First-principles data

At the r2SCAN on r2SCAN+rVV10 geometries level, a Cl atom (bonded to Cl) of intact adsorbed Cl2 on beta-Si₃N₄ (0001) (clean surface) (coverage 0.67 × 10¹⁴ cm⁻²) (remark: the surface is metastable, as it has a lower form; at best metastable, as a reacted form is lower; less sure, as electrons probably drifted into a level that the hole pulls down) shows a q_Bader(Cl) with the core hole (hole charge included) of 0.25 e and a Bader electrons gained by the adsorbate upon core-hole creation (overestimates the charge transfer) of 0.55. At the r2SCAN on r2SCAN+rVV10 geometries level, a Cl atom (bonded to Ti of the surface) of reacted SiHCl3 (split into Cl2HSi (on O and Ti) and Cl (on Ti)) on bare anatase-phase TiO₂ (101) substrate (coverage 0.86 × 10¹⁴ cm⁻²) (remark: other products may be lower) shows a ground-state Bader charge of Cl of -0.57 e, a q_Bader(Cl) with the core hole (hole charge included) of 0.07 e and a Bader electrons gained by the adsorbate upon core-hole creation (overestimates the charge transfer) of 0.32.